Computed values

Compound, Symmetry, System, Theory, Calculated smallest valence-to-conduction band gap at the same k-point [eV]
monoclinic In₃Ga₂AlP₆, Cm, -, DFT-PBEsol, 0.944
Cu4OS, P-43m, -, PBE+U, 1.351
orthorhombic AgCuHgI₄, P222, (100)-plane biaxial strain: +0.8%, PBE0, 1.725
monoclinic Ge₄SSe₂Te, Pm, -, r2SCAN+rVV10, 0.875